Computed values

Co2AgPd (space group P-6m2), +0.8% uniaxial strain along [1-100] by PBE → unit cell dimension a 2.714 Å, unit cell dimension c 26.49 Å, theoretical density 9.846 g cm⁻³, average nearest-neighbor distance 2.655 Å, shortest bond length from Pd to its first coordination sphere 2.624 Å, first-shell Pd bond distance (max.) 2.714 Å
RuRhCo₂ (space group C2/m, monoclinic), (100) in-plane biaxial strain of -1% by PBE → electronic density of states near the Fermi level (within about 0.2 eV) 1.496 states/eV per atom, ⟨vF⟩ 3.061 10⁵ m/s, electron spin polarization in an energy window around EF -13.04 %, largest local magnetic moment (spin contribution) 1.332 μB, energy difference ΔE with respect to the unstrained lattice 4.426 meV per atom, average in-plane normal stress (+ tensile, − compressive) -5.592 GPa
Pb2SnTiO6 (space group Pmm2) by HSE06 → calculated direct band gap 3.096 eV
WMoO6, sheet by PBEsol (remark: doubtful: it includes the strain energy of another functional's geometry) → heat of formation -2.01 eV per atom